Simulation summary

compound, space group, functional, height of the branch point above the valence-band top [eV]
Tl7CaCd12Te8F17, "Imm2, orthorhombic", an estimate of the branch point (r²SCAN+rVV10), 0.04
InSn2ON3, "R-3m, rhombohedral", an estimate of the branch point (r²SCAN), 1.42
Cd3GeO5, "P2_1, monoclinic", an estimate of the branch point (r²SCAN), 2.27
mercury zinc tin oxide (HgZnSnO4), "P4_122, tetragonal", an estimate of the branch point (r²SCAN), 2.32
spinel Sn2GeN4, -, an estimate of the branch point (r²SCAN), 1.50
Cd9O2S7, "P-4m2, tetragonal", an estimate of the branch point (r²SCAN+rVV10), 1.47
Ba2CdSiF2, "P6_3/mmc, hexagonal", an estimate of the branch point (r²SCAN+rVV10), -1.42
gallium aluminum antimonide (Ga7AlSb8), "F-43m, cubic", an estimate of the branch point (r²SCAN+rVV10), -0.04
TlInO2(OH)2, "Pm, monoclinic", an estimate of the branch point (r²SCAN), 2.70
BiGaGe7O18, "P-1, triclinic", an estimate of the branch point (r²SCAN), 2.61
InGa3O6, P-1, an estimate of the branch point (r²SCAN), 3.05
In2BrCl, "Amm2, orthorhombic", an estimate of the branch point (r²SCAN+rVV10), -0.02
Cd2SnGeN4, "I-4, tetragonal", an estimate of the branch point (r²SCAN), 1.47
Sr2Cd2SbAsF2, "R3m, rhombohedral", an estimate of the branch point (r²SCAN+rVV10), -0.58